harmonic transition-state theory on RPBE//rev-vdW-DF2 run on elementary step CH* -> C* + H* on the Ir(111) surface finished: log10 of the rate constant of the forward reaction in s⁻¹ at 200 °C = 1.9, log10 of the rate constant of the forward reaction in s⁻¹ at 300 °C = 3.9, log10 of the rate constant of the forward reaction in s⁻¹ at 400 °C = 5.3, log10(k_rev/s⁻¹) at 300 °C, per site at unit coverages = 7.7
harmonic transition-state theory on optB88-vdW//rev-vdW-DF2 run on the reaction CH2C(CH2)NCCH2* → CH2C(CH2)N* + CH2C* on Al-terminated θ-CuAl2(001) (remark: the same calculation in rev-vdW-DF2 missed its lab check on barriers; the surface itself rearranges) finished: log10 of the rate constant of the forward reaction in s⁻¹ at 200 °C = 2.2, log10 of the rate constant of the forward reaction in s⁻¹ at 300 °C = 4.0, log10 of the rate constant of the forward reaction in s⁻¹ at 400 °C = 5.4, log10(k_rev/s⁻¹) at 300 °C, per site at unit coverages = -2.6
harmonic transition-state theory on rev-vdW-DF2 run on MoO(NH)Cl3* → MoOCl3* + NH* on the Mo/N-terminated β-Mo2N(001) surface (remark: this method missed its lab check on barriers) finished: log10 of the rate constant of the forward reaction in s⁻¹ at 200 °C = 1.9, log10 of the rate constant of the forward reaction in s⁻¹ at 300 °C = 3.9, log10 of the rate constant of the forward reaction in s⁻¹ at 400 °C = 5.3, log10(k_rev/s⁻¹) at 300 °C, per site at unit coverages = -2.6
harmonic transition-state theory on RPBE//rev-vdW-DF2 run on SiHI_ads → SiI_ads + H_ads on silicon-terminated tetragonal WSi2(112) (remark: the barrier may be too low, as DFT didn't follow the whole path) finished: log10 of the rate constant of the forward reaction in s⁻¹ at 200 °C = 7.1, log10 of the rate constant of the forward reaction in s⁻¹ at 300 °C = 8.1, log10 of the rate constant of the forward reaction in s⁻¹ at 400 °C = 8.8, log10(k_rev/s⁻¹) at 300 °C, per site at unit coverages = 5.8
harmonic transition-state theory on rev-vdW-DF2 run on surface reaction CHCH(O)CHCHC_ads → CCHCHCHO_ads + CH_ads over W(110) (remark: this method missed its lab check on barriers) finished: log10 of the rate constant of the forward reaction in s⁻¹ at 200 °C = 9.6, log10 of the rate constant of the forward reaction in s⁻¹ at 300 °C = 10.3, log10 of the rate constant of the forward reaction in s⁻¹ at 400 °C = 10.8, log10(k_rev/s⁻¹) at 300 °C, per site at unit coverages = 0.4
harmonic transition-state theory on rev-vdW-DF2 run on elementary step Al(CH3)2BrCl* + * → Al(CH3)2Cl* + Br* on Al3Ti(110) with Al termination (remark: this method missed its lab check on barriers) finished: log10 of the rate constant of the forward reaction in s⁻¹ at 200 °C = 7.5, log10 of the rate constant of the forward reaction in s⁻¹ at 300 °C = 8.4, log10 of the rate constant of the forward reaction in s⁻¹ at 400 °C = 9.0
harmonic transition-state theory on optB88-vdW//rev-vdW-DF2 run on conversion of adsorbed AlH(CH3)2 and adsorbed RhCl(PF3)2 into adsorbed AlH(CH3)2Cl and adsorbed Rh(PF3)2 on Al/Rh-terminated RhAl(110) (remark: the same calculation in rev-vdW-DF2 missed its lab check on barriers; a bond is so stretched that an adsorbate may be little more than its pieces; the barrier may be far too high, as the path may not begin at the reactant's lowest pose; only an estimate, as no saddle converged) finished: lg(kf/s⁻¹) at 200 °C, site-normalised, unit coverages = -4.9, lg(kf/s⁻¹) at 300 °C, site-normalised, unit coverages = -2.1, lg(kf/s⁻¹) at 400 °C, site-normalised, unit coverages = -0.1, log10(k_rev/s⁻¹) at 300 °C, per site at unit coverages = -8.4
harmonic transition-state theory on RPBE//rev-vdW-DF2 run on H scission step AlH3(N(CH3)3)* → AlH2(N(CH3)3)* + H* on the Al/Ir termination of IrAl(110) (remark: it probably has a faster way to split) finished: log10 of the rate constant of the forward reaction in s⁻¹ at 200 °C = 12.0, log10 of the rate constant of the forward reaction in s⁻¹ at 300 °C = 12.2, log10 of the rate constant of the forward reaction in s⁻¹ at 400 °C = 12.3, log₁₀ of the surface reaction probability per collision from the gas phase at 300 °C = 0.0
harmonic transition-state theory on optB88-vdW//rev-vdW-DF2 run on the reaction Ni(dmap)2* → Ni(CH3N(CH2)CH2CH(CH3)O)(dmap)* + H* on Ni(111), dmap: 1-dimethylamino-2-propoxide (remark: the same calculation in rev-vdW-DF2 missed its lab check on barriers) finished: log10 of the rate constant of the forward reaction in s⁻¹ at 200 °C = 4.5, log10 of the rate constant of the forward reaction in s⁻¹ at 300 °C = 5.9, log10 of the rate constant of the forward reaction in s⁻¹ at 400 °C = 6.9, log10(k_rev/s⁻¹) at 300 °C, per site at unit coverages = 3.2, log₁₀ of the surface reaction probability per collision from the gas phase at 300 °C = 0.0
harmonic transition-state theory on r2SCAN+rVV10//rev-vdW-DF2 run on *CHCO → *CHC + *O over Co(0001) (remark: the same calculation in rev-vdW-DF2 missed its lab check on barriers) finished: log10 of the rate constant of the forward reaction in s⁻¹ at 200 °C = -3.5, log10 of the rate constant of the forward reaction in s⁻¹ at 300 °C = -0.7, log10 of the rate constant of the forward reaction in s⁻¹ at 400 °C = 1.3, log10(k_rev/s⁻¹) at 300 °C, per site at unit coverages = -4.3
harmonic transition-state theory on r2SCAN+rVV10//rev-vdW-DF2 run on *SiH2 → *SiH + *H over Mo(110) (remark: the same calculation in rev-vdW-DF2 missed its lab check on barriers) finished: log10 of the rate constant of the forward reaction in s⁻¹ at 200 °C = 11.3, log10 of the rate constant of the forward reaction in s⁻¹ at 300 °C = 11.5, log10 of the rate constant of the forward reaction in s⁻¹ at 400 °C = 11.7, log10(k_rev/s⁻¹) at 300 °C, per site at unit coverages = 8.0
harmonic transition-state theory on r2SCAN+rVV10//rev-vdW-DF2 run on I* + NH3* → HI* + NH2* on Si-terminated NiSi2(111) (remark: the same calculation in rev-vdW-DF2 missed its lab check on barriers; a lower minimum lies just before the saddle) finished: lg(kf/s⁻¹) at 200 °C, site-normalised, unit coverages = 2.1, lg(kf/s⁻¹) at 300 °C, site-normalised, unit coverages = 4.3, lg(kf/s⁻¹) at 400 °C, site-normalised, unit coverages = 5.8